r2SCAN run on ordered Cs₀.₇₅Rb₀.₂₅Te in Pm finished: mean interatomic distance between cesium and its 11 nearest neighbouring atoms = 3.975 Å, mean interatomic distance between rubidium and its 11 nearest neighbouring atoms = 3.937 Å